DFT results

orthorhombic AlBi3O6 (#36) by r2SCANh => heat of formation -1.68 eV per atom
tetragonal Y2BC2 (#139) by r2SCAN meta-GGA => ρ(300 K) for 8 nm × 8 nm wire (r2SCAN, SOC-corrected where applicable) 22.4 micro-ohm cm, Drude momentum relaxation time of electrons at 300 K in r2SCAN, with any spin-orbit coupling correction included 10.1 fs, Ziman resistivity ρ_e-ph at T = 77 K (r²SCAN plus SOC correction, if any) 2.70 micro-ohm cm, plasma frequency (r2SCAN, with any SOC correction) 4.06 eV, phonon-limited TCR at 300 K (r2SCAN, including any SOC correction) 0.445 % per K, ρ_max/ρ_min over crystal directions 3.54
orthorhombic GaLa2As (#63) by r2SCAN meta-GGA => net spin moment 0.00 Bohr magnetons per atom
monoclinic Hf3Cs2Se6 (#12) by r2SCAN+rVV10 => bulk modulus B_0 43 GPa
Ca4PtO6 (R-3c) by r2SCAN meta-GGA => bulk modulus B_0 120 GPa
orthorhombic TlSm2Te (#63) by HSE06 hybrid DFT => crystal density 8.71 g/cm^3, energy relative to the most stable decomposition products -6 meV/atom
monoclinic Cd2SO6H2 (#15), (2 2 -1) facet by r2SCAN meta-GGA => surface energy σ 0.49 J m⁻²
Hf2Ti2N3 (C2/m) by Ziman's formula (on r2SCAN's electron-phonon coupling, with PBEsol's spin-orbit correction) => phonon-limited TCR at 300 K 0.446 % per K
LuZn3P3 (P63/mmc) by HSE06 hybrid DFT => computed bandgap energy 0.99 eV
LuPrO3 perovskite by r2SCAN meta-GGA => heat of formation -3.71 eV per atom
LiNbO3-type ZnTiO3 (R3c) by r2SCAN meta-GGA => lattice contribution to the thermal conductivity along a at 300 K (Boltzmann transport, r2SCAN functional) 5.14 W/m-K, r2SCAN lattice thermal conductivity κ_L in the b direction at 300 K from the phonon Boltzmann equation 5.14 W/m-K, κ_L,c(300 K) from DFT (r2SCAN) + phonon BTE 5.67 W/m-K, phonon mean free path at which the normalized cumulative κ_L reaches 0.5 (BTE with r2SCAN, T = 300 K) 34.5 nm, average LTC at 300 K excluding isotope scattering, from r2SCAN Boltzmann transport calculations 5.36 W/m-K, relative weight of four-phonon processes in the scattering of heat-conducting phonons at 300 K (r2SCAN Boltzmann transport) 11.0 %
perovskite lanthanum titanium trioxide (#62) by r2SCAN meta-GGA => maximum local magnetic moment 0.55 Bohr magnetons, μ_0M_s 0.00 T, magnitude of the spin polarisation of the Fermi-level density of states 0.00 %, energy of the lowest non-ferromagnetic order relative to the ferromagnetic state -14 meV per magnetic atom; vs experimental value: ordered moment 0.45 μB (for Ti, 10 K, G-type antiferromagnet, powder neutron diffraction); LaTiO3 (phase not stated): saturation moment per atom 0.0014 μB (polycrystal, 4.2 K, weak ferromagnet, approximate value)
monoclinic RuMgO4 (#14) by r2SCAN meta-GGA => crystal density 4.90 g/cm^3, energy relative to the most stable decomposition products 67 meV/atom, cohesive energy (E_coh) 4.81 eV per atom, DOS(E_F) 0.12 per eV per atom
CdZnGe2P4 (I-4), gap: G0W0, wavelength: 589, thickness: 500 by r2SCAN+rVV10 with independent particles and G0W0's gap, where absorption reaches 1 per μm (remark: by direct transitions alone, 0.14 eV above the indirect gap) => photon energy at which the absorption coefficient reaches 1 μm⁻¹ 2.04 eV
HfNi3Ge2 (C2/m) by r2SCAN, quasi-harmonic to first order => mean linear thermal expansion coefficient at 300 K from r2SCAN 10.4 ppm/°C, r²SCAN mean coefficient of linear thermal expansion (CLTE) between 300 and 1000 K 11.0 ppm/°C, r2SCAN-calculated mean Grüneisen constant at 300 K 1.89, constant-volume thermal pressure coefficient at 300 K from the r2SCAN functional 5.39 MPa/K
monoclinic InMg2AgS4 (#8), (0 1 0) facet by r2SCAN+rVV10 => surface energy σ 0.62 J m⁻²
Sc3MgRh4 (R-3m), (11-20) surface by r2SCAN meta-GGA => surface energy σ 1.84 J m⁻²
AlB (R-3m) by r2SCAN, from the Fermi surface => direction-averaged plasma frequency 9.80 eV
orthorhombic Pd4Sc3Ge4 (#71) by r2SCAN+rVV10 => bulk modulus B_0 139 GPa
tetragonal CdMgTe2 (#115) by r2SCAN's bands fitted to HSE06's (with spin-orbit coupling) => E_CBM − E_VBM of the bands used (HSE06+SOC) 2.02 eV
olivine-type Mg2GeSe4 by strained cells' stresses (r2SCAN) => input longitudinal modulus for the AMSET calculation 83 GPa
CaNiSi3 (I4mm) by r2SCAN meta-GGA => computed bandgap energy 0.00 eV
trigonal terbium oxyselenide (Tb2O2Se) (#164) by HSE06 hybrid DFT (remark: 4f levels left out) => computed lowest direct bandgap 3.40 eV
trigonal ScLaTeO6 (#149) by r2SCAN meta-GGA => crystal density 5.33 g/cm^3, energy relative to the most stable decomposition products 9 meV/atom, cohesive energy (E_coh) 5.74 eV per atom
ZnPtO3 (R-3), temperature: 300, mass of: Zn, mass: 195.1 by Boltzmann equation in the hybrid HSE06, with Zn's mass set to 195.1 => average κ_L at 300 K (HSE06 BTE, one element's mass modified) 7.87 W/m-K, phonon thermal conductivity κ_ph in the best heat-conducting direction at 300 K from HSE06 Boltzmann transport, with the mass of one atomic species altered 9.34 W/m-K, smallest principal value of the HSE06 BTE lattice thermal conductivity tensor at 300 K with the mass of one element artificially altered 4.92 W/m-K, κ_L,max/κ_L,min at 300 K (HSE06 phonon BTE, mass of one element altered) 1.90, isotopically pure κ_lat at 300 K (orientational average, phonon BTE, HSE06, mass substitution on one element) 8.05 W/m-K, mean relative phonon linewidth at 300 K (BTE, HSE06, one element's mass changed) 1.11 %
tetragonal Al2SbAs (#122), temperature: 300 by Boltzmann equation in PET-MAD, on a structure that the potential relaxed and DFT didn't => MLIP-BTE fraction of phonon thermal conductivity arising from intermode tunneling at 300 K 0.80 %, fraction of the scattering of heat-carrying phonons arising from four-phonon (4ph) processes at 300 K in a Boltzmann transport calculation with a machine learning interatomic potential (MLIP) 16.5 %, phonon mean free path at 50% cumulative lattice thermal conductivity at 300 K (BTE, machine-learning potential) 308.1 nm, lattice thermal conductivity along the a axis at 300 K from the Boltzmann transport equation with a machine learning interatomic potential 32.87 W/m-K, κ_lat along the b axis at 300 K from the phonon Boltzmann equation with a machine-learned potential 32.87 W/m-K, lattice thermal conductivity along [001] at 300 K obtained by solving the BTE with MLIP force constants 30.73 W/m-K
tetragonal HgCs2Se2 (#139) by HSE06 hybrid DFT => lattice thermal conductivity along the a axis at 300 K from the Boltzmann transport equation with HSE06 0.67 W/m-K, κ_lat along the b axis at 300 K from the phonon Boltzmann equation in HSE06 0.67 W/m-K, lattice thermal conductivity along the c axis at 300 K (BTE, HSE06) 0.61 W/m-K, phonon mean free path at which the normalized cumulative κ_L reaches 0.5 (BTE with HSE06, T = 300 K) 11.0 nm, HSE06-BTE average κ_lat at 300 K with no isotope scattering 0.65 W/m-K, HSE06-BTE ratio of four-phonon to total scattering for heat-conducting modes at T = 300 K 25.5 %
orthorhombic BiPt4La6 (#63) by r2SCAN meta-GGA (remark: the magnetic order is undecided) => maximum local magnetic moment 0.08 Bohr magnetons, μ_0M_s 0.02 T, magnitude of the spin polarisation of the Fermi-level density of states 1 %
triclinic GaInCu2SeS3 (#1) by derived from AMSET without the carriers' screening of phonons (r2SCAN's bands fitted to HSE06's, with spin-orbit coupling), and from the phonons' Boltzmann equation (r2SCAN) => p-type zT_max at 600 K with κ_lat extrapolated from 300 K 0.422
CuIn2AsTe2 (Imm2) by r2SCAN+rVV10 => crystal density 5.87 g/cm^3, energy relative to the most stable decomposition products 58 meV/atom, cohesive energy (E_coh) 3.20 eV per atom
Sr3Ag6Cd5 (Immm), (001) surface by r2SCAN meta-GGA => surface energy σ 0.68 J m⁻²
orthorhombic In4Ba5Te4S7 (#44) by the Bethe-Salpeter equation for an X-ray absorption spectrum (on r2SCAN's bands) (remark: at one of S's 4 sites) => BSE absorption cross-section at the first S K-edge peak 0.17 Mb